substitutional In on the P site near the In-terminated InP(001) surface covered with Al2O3, 1.1 Å into the InP from interface 2, the lower cation-terminated (001) face of InP against Al2O3, at a site bonded to 4 In by HSE (remark: one site in one model; one charge is only metastable; includes a wider rearrangement of the stack; this method missed its lab check) → ε(-1/-2) − E_VBM, InP 1.55 eV, E_C − E_t (-1/-2, InP) -0.23 eV, (-1/-2) charge transition level above the VBM of amorphous Al2O3 2.85 eV, depth of the (-1/-2) defect level below the conduction band edge of amorphous Al2O3 2.59 eV